HISS run on m-HfO2, Mn-for-Hf substitution, net spin 5 μB at charge +2 and 4 μB at charge +1 (remark: the spin is unsure; such values missed their lab check) finished: FWHM at 0 K of the luminescence from electron capture by a centre of charge +2 = 0.50 eV